Computed values

Compound & Symmetry & Method & Result \\
\hline
RbNaSiO3 & P21 & r²SCAN & largest coupling of a longitudinal thickness vibration 3.1 %; largest longitudinal piezoelectric stress coefficient 0.37 C/m²; largest transverse coefficient e31,f of a clamped film 0.75 C/m²; hydrostatic piezoelectric coefficient 0.2 pC/N; least principal strain coefficient in a field along the polar axis -0.7 pC/N \\
Lu$_{2}$(CN$_{2}$)$_{3}$ & R32, rhombohedral & r²SCAN & largest coupling of a longitudinal thickness vibration 0.0 %; largest longitudinal piezoelectric strain coefficient 1.0 pC/N; largest longitudinal piezoelectric stress coefficient 0.03 C/m²; largest longitudinal piezoelectric voltage coefficient 23.1 mV m/N; hydrostatic piezoelectric coefficient 0.0 pC/N; largest piezoelectric shear coefficient 2.3 pC/N \\
BaF2 & P-62m & r²SCAN & largest coupling of a longitudinal thickness vibration 2.8 %; largest longitudinal piezoelectric strain coefficient 10.3 pC/N; largest longitudinal piezoelectric stress coefficient 0.54 C/m²; largest transverse coefficient e31,f of a clamped film 0.82 C/m²; largest longitudinal piezoelectric voltage coefficient 96.4 mV m/N; largest harvesting figure e31,f²/ε 6.8 GPa \\
Sr$_{2}$AlHO$_{3}$ & I4mm, tetragonal & r²SCAN & largest coupling of a longitudinal thickness vibration 16.0 %; largest longitudinal piezoelectric strain coefficient 13.4 pC/N; largest longitudinal piezoelectric stress coefficient 1.52 C/m²; largest transverse coefficient e31,f of a clamped film 0.70 C/m²; largest longitudinal piezoelectric voltage coefficient 124.1 mV m/N; largest harvesting figure e31,f²/ε 4.8 GPa \\
CsAlF$_{4}$ & P$\bar{6}$2m, hexagonal & r²SCAN & largest coupling of a longitudinal thickness vibration 0.1 %; largest longitudinal piezoelectric strain coefficient 1.5 pC/N; largest longitudinal piezoelectric stress coefficient 0.06 C/m²; largest transverse coefficient e31,f of a clamped film 0.08 C/m²; largest longitudinal piezoelectric voltage coefficient 29.9 mV m/N; largest harvesting figure e31,f²/ε 0.1 GPa \\
Zr$_{3}$SnO$_{8}$ & P2, monoclinic & r²SCAN & largest coupling of a longitudinal thickness vibration 1.1 %; largest longitudinal piezoelectric strain coefficient 9.5 pC/N; largest longitudinal piezoelectric stress coefficient 0.75 C/m²; largest transverse coefficient e31,f of a clamped film 1.10 C/m²; largest longitudinal piezoelectric voltage coefficient 44.0 mV m/N; largest harvesting figure e31,f²/ε 5.5 GPa \\
SeO$_{2}$ & Ama2, orthorhombic & r²SCAN & largest coupling of a longitudinal thickness vibration 37.0 %; largest longitudinal piezoelectric strain coefficient 72.5 pC/N; largest longitudinal piezoelectric stress coefficient 1.03 C/m²; largest transverse coefficient e31,f of a clamped film 0.81 C/m²; largest longitudinal piezoelectric voltage coefficient 791.3 mV m/N; largest harvesting figure e31,f²/ε 4.2 GPa \\
Pr$_{2}$O$_{3}$ & P$\bar{4}$m2, tetragonal & r²SCAN & largest coupling of a longitudinal thickness vibration 1.5 %; largest longitudinal piezoelectric strain coefficient 9.3 pC/N; largest longitudinal piezoelectric stress coefficient 0.63 C/m²; largest transverse coefficient e31,f of a clamped film 1.18 C/m²; largest longitudinal piezoelectric voltage coefficient 46.9 mV m/N; largest harvesting figure e31,f²/ε 9.9 GPa \\